Calculated properties

[r²SCAN] CrPd₁₄Te (space group P4/mmm), neutral V_Pd (site 2 of 5), 32-atom host supercell, chemical potentials taken from the elemental phases: formation enthalpy = 1.20 eV
[r²SCAN] BiCsF₆Rb₂ (space group R3), neutral V_F (site 1 of 2), 40-atom host supercell, chemical potentials taken from the elemental phases (remark: doubtful: it includes the strain energy of another functional's geometry): formation enthalpy = 5.26 eV
[HSE06] Ti4CuZn (space group P4/mmm), (110) surface, 4.1 Å film: calculated band gap = 0.00 eV
[LDA] (110)-oriented CN₃Zr₄ surface (space group P4/mmm), film 9.2 angstroms in thickness: work function φ = 2.90 eV
[PBEsol] Al (space group I4/mmm), Cd_Al, sublattice concentration 1/36: DOS near EF (about ±0.4 eV) = 0.418 states/eV per atom
[LDA] Mo₄ReS₅Se₅ (space group P1): DOS near EF (about ±0.4 eV) = 0.435 states/eV per atom, largest local magnetic moment (spin contribution) = 0.001 μ_B
[PET-OMat-S (machine-learned potential)] B2 AlIr (space group Pm-3m), As_Ir, sublattice concentration 1/16: substitution energy E_sub = 3.60 eV
[PBEsol] AgBaCrTe₃ (space group P2₁/m), Rb_Ba, sublattice concentration 1/4 (remark: doubtful: the moment doesn't fit the electron count, so bands are partly filled on this k-mesh): net spin magnetic moment per cell = 11.59 μ_B, largest local magnetic moment (spin contribution) = 3.077 μ_B
[HSE06] (100)-oriented B₂Fe₂N₃Y₃ surface (space group I4/mmm), film 6.8 angstroms in thickness: net magnetization = 0.45 Bohr magnetons per atom
[r²SCAN+D3(BJ)-ATM] Al₃GaN₆Sc₂ (space group P3m1): calculated largest spacing between adjacent energy levels near the Fermi level = 1.464 eV, calculated energy gap between occupied and unoccupied states = 1.464 eV
[HSE06] SrLaPt2P2 (space group P-3m1), (11-20) surface, 8.3 Å film (remark: doubtful: it includes the strain energy of another functional's geometry): surface formation energy = 1.21 J/m^2
[PBEsol] GaAl2P2Sb (space group Cm), (010) surface, 6.0 Å film: surface formation energy = 0.81 J/m^2
[HSE06] Al₄CoNi₂Pt (space group I4/mmm): DOS near EF (about ±0.4 eV) = 0.187 states/eV per atom, spin polarisation near the Fermi level = 17.03 %, largest local magnetic moment (spin contribution) = 1.613 μ_B
[HSE12s] Ni2SnSb (space group P-6m2), (11-20) surface, 3.9 Å film (remark: doubtful: it includes the strain energy of another functional's geometry): surface formation energy = 1.16 J/m^2
[HSE06] Y4Ru2Ag (space group R-3m), (0001) surface, 7.7 Å film: DOS near EF (about ±0.2 eV) = 0.454 states/eV per atom
[r²SCAN+rVV10] ordered In₀.₂₅Ga₀.₂₅Al₀.₅N (space group P-42c), neutral V_Al (site 1 of 2), 32-atom host supercell, chemical potentials taken from the elemental phases: formation enthalpy = 9.49 eV
[r²SCAN] (110)-oriented Mn₃MoTi₂ surface (space group P4/mmm), film 8.3 angstroms in thickness (remark: doubtful): surface formation energy = 2.26 J/m^2
[r²SCAN] Co₆GeV (space group P4/mmm), Si_Ge, sublattice concentration 1/4 (remark: doubtful): DOS near EF (about ±0.4 eV) = 0.867 states/eV per atom, spin polarisation near the Fermi level = -55.09 %, net spin magnetic moment per cell = 32.08 μ_B, largest local magnetic moment (spin contribution) = 1.747 μ_B
[r²SCAN] Fe₂Ir₉Rh (space group P4/mmm), neutral Ir_Fe, cell size N_atoms = 48: average outward relaxation of the first-neighbor shell around the defect = 0.010 angstrom, largest displacement magnitude among host-lattice atoms = 0.027 angstrom
[MACE-MPA-0+D3(BJ) (machine-learned potential)] Hg₂Te₃Zn (space group Cmc2₁): isotropic shear modulus μ (Hill approximation) = 14.21 GPa, Young's modulus (Voigt–Reuss–Hill average) = 38.43 GPa, highest Gamma-point phonon wavenumber of the calculated cell = 172.3 1/cm, ΔH_mix relative to ZnTe (P63mc) and HgTe (P63mc) = 0.575 meV atom⁻¹, Poisson's ratio νH in the Hill approximation = 0.353, vL (polycrystal) = 2.950 km/s
[PBEsol] C₂SiZr (space group P3m1): lattice parameter a = 3.302 angstrom, lattice parameter c = 22.24 angstrom
[r²SCAN] NiTi₂W (space group P4/mmm), neutral Ni_Ti, cell size N_atoms = 32 (remark: doubtful: a label or description may not fit the structure that was computed): average outward relaxation of the first-neighbor shell around the defect = -0.024 angstrom
[HSE06] Al₉Ca₂La (space group C2/m), neutral Laᵢ, 36-atom host supercell, chemical potentials taken from the elemental phases (remark: doubtful: it includes the strain energy of another functional's geometry): formation enthalpy = 2.61 eV
[r²SCAN] CuGa₂Ta (space group P4/mmm), Nb_Ta, sublattice concentration 1/8: lattice parameter a = 3.927 angstrom, lattice parameter c = 3.778 angstrom, average nearest-neighbor distance at the 12-coordinate dopant site = 2.747 angstrom, volumetric strain based on volume per atom = 0.090 %
[r²SCAN+SOC] (100)-oriented Ga₃Pd surface (space group Cmcm), film 6.8 angstroms in thickness (remark: doubtful: it includes the strain energy of another functional's geometry): surface formation energy = 0.87 J/m^2
[r²SCAN+D3(BJ)-ATM] NbPdSi (space group Pnma), (010) surface, 5.6 Å film: DOS near EF (about ±0.2 eV) = 0.688 states/eV per atom
[r²SCAN] Al₂AsGa₄N₂P₃ (space group P1): ΔEf = -0.48 eV/atom
[r²SCAN] InGa2AlSb4 (space group I-4): calculated largest spacing between adjacent energy levels near the Fermi level = 0.662 eV, calculated energy gap between occupied and unoccupied states = 0.662 eV
[M06-2X] Be₃Hg₂Se₃Te₂ (space group Cm): median optical transition energy E_med = 8.127 eV
[PBEsol] (100)-oriented InIr₂U₂ surface (space group P4/mbm), film 3.8 angstroms in thickness: DOS near EF (about ±0.2 eV) = 2.536 states/eV per atom, spin polarisation near the Fermi level = 61.96 %
[PET-OMat-S (machine-learned potential)] ordered Mg₀.₁₂₅Zn₀.₈₇₅S₀.₈₇₅Te₀.₁₂₅ (space group P1), neutral V_Zn (site 6 of 7), 32-atom host supercell, chemical potentials taken from the elemental phases: formation enthalpy = 3.52 eV
[PBEsol] (11-20)-oriented Ge₃RuSr surface (space group P6₃/mmc), film 9.2 angstroms in thickness: surface formation energy = 1.19 J/m^2